{"compound": "CoMn", "space_group": "Pm-3m", "method": "GW (G₀W₀@PBE)", "electronic DOS in a window of about ±0.2 eV centered on the Fermi energy [states/eV per atom]": 0.831, "spin polarization near EF [%]": 88.35}
{"compound": "HfNbN2", "space_group": "P-3m1", "method": "LAK", "electronic DOS in a window of about ±0.2 eV centered on the Fermi energy [states/eV per atom]": 0.170}
{"compound": "La2AuGe", "space_group": "Fm-3m", "system": "on the lattice of La2ZnGe", "method": "HISS+SOC", "electronic DOS in a window of about ±0.2 eV centered on the Fermi energy [states/eV per atom]": 0.980, "mean magnitude of the group velocity on the Fermi surface [10⁵ m/s]": 2.653}
{"compound": "BaAu2Sn2", "space_group": "No. 139", "method": "SCAN", "electronic DOS in a window of about ±0.2 eV centered on the Fermi energy [states/eV per atom]": 0.422}
{"compound": "NaRbAu2", "space_group": "No. 123", "method": "OFR2", "electronic DOS in a window of about ±0.2 eV centered on the Fermi energy [states/eV per atom]": 0.114}
{"compound": "Ca2FeO3", "space_group": "No. 71", "method": "DFT-PBEsol", "electronic DOS in a window of about ±0.2 eV centered on the Fermi energy [states/eV per atom]": 0.496, "spin polarization near EF [%]": -77.94, "Voigt–Reuss–Hill shear modulus [GPa]": 72.73, "Young's modulus (Voigt–Reuss–Hill average) [GPa]": 180.2, "Poisson's ratio (Hill)": 0.238, "longitudinal sound velocity vl (polycrystalline) [km/s]": 7.082}
{"compound": "BaAuGaGe2", "space_group": "I-4m2", "method": "DFT-r2SCAN", "electronic DOS in a window of about ±0.2 eV centered on the Fermi energy [states/eV per atom]": 0.268, "unscreened plasma energy averaged over polarisation directions [eV]": 3.866, "ωp (basal plane) [eV]": 3.996, "ħω_p,c [eV]": 3.593, "direction-averaged ρλ [10⁻¹⁶ Ω m²]": 27.91, "ρ0λ within the basal plane [10⁻¹⁶ Ω m²]": 26.56}
{"compound": "La2SnN", "space_group": "No. 166", "system": "lattice fixed to that of Y2SnN", "method": "BEEF-vdW", "electronic DOS in a window of about ±0.2 eV centered on the Fermi energy [states/eV per atom]": 0.559, "mean magnitude of the group velocity on the Fermi surface [10⁵ m/s]": 3.908}
{"compound": "CdGa", "space_group": "P-6m2", "system": "on the lattice of MgGa", "method": "v2-sregTM", "electronic DOS in a window of about ±0.2 eV centered on the Fermi energy [states/eV per atom]": 0.391}
{"compound": "In2CoNiSb2", "space_group": "No. 160", "system": "(10-10) biaxial strain, ε = +0.5%", "method": "N12", "electronic DOS in a window of about ±0.2 eV centered on the Fermi energy [states/eV per atom]": 0.375, "total energy per atom referenced to zero strain [meV per atom]": 0.400, "average in-plane normal stress (+ tensile, − compressive) [GPa]": 0.768}
{"compound": "ZrAgNi4", "space_group": "F-43m", "method": "DFT-PBEsol", "electronic DOS in a window of about ±0.2 eV centered on the Fermi energy [states/eV per atom]": 0.670}
{"compound": "NiPtCu8", "space_group": "No. 83", "method": "vdW-DF-cx", "remark": "doubtful", "electronic DOS in a window of about ±0.2 eV centered on the Fermi energy [states/eV per atom]": 0.446}